[r²SCAN] BaSi(PO4)2 in C2/m: mass per unit volume = 3.93 g/cm³, ΔE vs. competing phases = -19 meV/atom, cohesive energy Ec = 5.85 eV/atom
[r²SCAN+U] NiPtO3 in C2/m: mass per unit volume = 8.67 g/cm³, ΔE vs. competing phases = 85 meV/atom
[r²SCAN+rVV10] sodium niobium telluride (NaNbTe2) in P63/mmc: mass per unit volume = 6.14 g/cm³, ΔE vs. competing phases = 21 meV/atom, cohesive energy Ec = 3.96 eV/atom
[r²SCAN] nickel indium oxide (NiInO3) in P63/mmc: mass per unit volume = 6.61 g/cm³, ΔE vs. competing phases = 89 meV/atom, cohesive energy Ec = 4.49 eV/atom, density of states at the Fermi energy = 0.03 per eV per atom
[r²SCAN] Ag2Ge2Sb2Se5S in P21: mass per unit volume = 5.48 g/cm³, ΔE vs. competing phases = 80 meV/atom, cohesive energy Ec = 3.03 eV/atom
[r²SCAN+U] lithium copper oxide (Li5CuO3) in Pm, nonmagnetic calculation: mass per unit volume = 3.12 g/cm³
[r²SCAN] magnesium oxide (MgO) in P63/mmc: mass per unit volume = 3.59 g/cm³, ΔE vs. competing phases = 41 meV/atom, cohesive energy Ec = 5.21 eV/atom; vs experimental value: MgO (Fm-3m): cohesive energy 1000 kJ/mol, or 5.182 eV per atom; MgO (periclase, Fm-3m): density 3.584 g/cm³ (single crystal, 298 K)
[r²SCAN+rVV10] β-In2Se3 in R-3m: mass per unit volume = 6.09 g/cm³, ΔE vs. competing phases = 14 meV/atom, cohesive energy Ec = 3.34 eV/atom; vs experimental value: In2Se3 (P63/mmc): density 5.67 g/cm³; In2Se3 (phase not stated): cohesive energy 3.05 eV per atom (heats of formation)
[r²SCAN] intermetallic Ti2V2W2Zn in P4/mmm: mass per unit volume = 9.96 g/cm³, cohesive energy Ec = 5.23 eV/atom, density of states at the Fermi energy = 1.034 per eV per atom
[r²SCAN] tungsten rhenium silicide (WReSi2) in P-6m2: mass per unit volume = 12.24 g/cm³, ΔE vs. competing phases = 197 meV/atom, cohesive energy Ec = 6.29 eV/atom, density of states at the Fermi energy = 0.38 per eV per atom
[r²SCAN] intermetallic Hf8Ti3Ta5Al12 in P6mm: mass per unit volume = 9.42 g/cm³
[r²SCAN] intermetallic SrGa2 in P6/mmm: mass per unit volume = 4.90 g/cm³, ΔE vs. competing phases = -55 meV/atom, cohesive energy Ec = 3.09 eV/atom, density of states at the Fermi energy = 0.38 per eV per atom
[PBEsol] Ge3Te2Cl6 in P-3: mass per unit volume = 3.11 g/cm³, ΔE vs. competing phases = 51 meV/atom, density of states at the Fermi energy = 0.15 per eV per atom
[r²SCAN] LuCuZnAsP in P3m1: mass per unit volume = 7.58 g/cm³, ΔE vs. competing phases = 1 meV/atom, cohesive energy Ec = 4.01 eV/atom
[r²SCAN] Er2PdH6 in I4/mmm: mass per unit volume = 9.02 g/cm³, density of states at the Fermi energy = 0.155 per eV per atom
[r²SCAN] calcite LuBO3 in R-3c: mass per unit volume = 6.84 g/cm³, ΔE vs. competing phases = 8 meV/atom, cohesive energy Ec = 7.09 eV/atom; vs experimental value: LuBO3 (phase not stated): density 6.9 g/cm³
[r²SCAN+U] manganese gallium vanadium oxide (MnGaV2O8) in P-1: mass per unit volume = 4.24 g/cm³, ΔE vs. competing phases = 24 meV/atom
[r²SCAN] hafnium titanium nitride (Hf2Ti5N9) in C2/m: mass per unit volume = 7.34 g/cm³, ΔE vs. competing phases = -5 meV/atom, cohesive energy Ec = 6.75 eV/atom, density of states at the Fermi energy = 0.07 per eV per atom
[r²SCAN+rVV10] Be5Te4Se in Imm2: mass per unit volume = 4.95 g/cm³, ΔE vs. competing phases = 20 meV/atom, cohesive energy Ec = 3.75 eV/atom
[r²SCAN] intermetallic CoNi3 in P63/mmc: mass per unit volume = 9.21 g/cm³, ΔE vs. competing phases = 37 meV/atom, cohesive energy Ec = 4.65 eV/atom, density of states at the Fermi energy = 1.29 per eV per atom
[r²SCAN] NaCuMgSiS4 in Pc: mass per unit volume = 2.67 g/cm³, ΔE vs. competing phases = 21 meV/atom, cohesive energy Ec = 3.95 eV/atom
[r²SCAN] Ga4GeAs3 in P-43m: mass per unit volume = 5.22 g/cm³, ΔE vs. competing phases = 67 meV/atom, cohesive energy Ec = 3.25 eV/atom, density of states at the Fermi energy = 0.40 per eV per atom
[r²SCAN] SrC3H in P-3m1: mass per unit volume = 3.20 g/cm³, ΔE vs. competing phases = -13 meV/atom, cohesive energy Ec = 5.67 eV/atom, density of states at the Fermi energy = 0.12 per eV per atom
[r²SCAN] intermetallic Pa3Tc2RhSn3 in C2/m: mass per unit volume = 11.04 g/cm³, ΔE vs. competing phases = 44 meV/atom, cohesive energy Ec = 5.70 eV/atom, density of states at the Fermi energy = 0.85 per eV per atom